Within MACE-MPA-0 (machine-learned potential), YbNi2Si2 (I4/mmm, tetragonal) (+1.5% biaxial strain in the (100) plane, other dimensions held) is found to have an E(ε) − E(0) of 5.303 meV per atom and a mean biaxial stress (tension positive) of 3.619 GPa.

Within PET-OMat-S (machine-learned potential), SrPb2Bi (P4/mmm, tetragonal) (+1.6% biaxial strain in the (110) plane) is found to have an E(ε) − E(0) of 2.811 meV per atom and a mean biaxial stress (tension positive) of 0.841 GPa.

Within r2SCAN, chalcopyrite CuBSe2 (-3% uniaxial strain along [110]) is found to have an E(ε) − E(0) of 7.377 meV per atom and a uniaxial stress (tension positive) of -4.742 GPa.

Within PET-OMAD-S+D3(BJ) (machine-learned potential), ordered W0.25Mo0.75Se2 (P-6m2, hexagonal) (+1.5% uniaxial strain along [11-20]) is found to have an E(ε) − E(0) of 2.293 meV per atom and a uniaxial stress (tension positive) of 2.582 GPa.

Cu2O (Pn-3m, cubic) (+4.5% shear strain between [110] and [001]) was studied in SOGGA, where its E(ε) − E(0) equals 0.239 meV per atom and its shear stress equals 0.126 GPa.

Within rVV10, Cu2TeBr6 (R-3, rhombohedral) (+1.2% uniaxial strain along [1-100]) is found to have an E(ε) − E(0) of 0.362 meV per atom and a uniaxial stress (tension positive) of 0.332 GPa.

RbPbTlBr6 (P312, trigonal) (+1.5% biaxial strain in the (11-20) plane) was studied in PBEsol+D3 (remark: doubtful: it relaxed to a cell whose proportions differ from the given one's by over 8%), where its E(ε) − E(0) equals 0.210 meV per atom and its mean biaxial stress (tension positive) equals 0.083 GPa.

Within r2SCAN, BeAl2Te3Se (P1, triclinic) (-3% uniaxial strain along [100]) is found to have an E(ε) − E(0) of 3.306 meV per atom and a uniaxial stress (tension positive) of -1.241 GPa.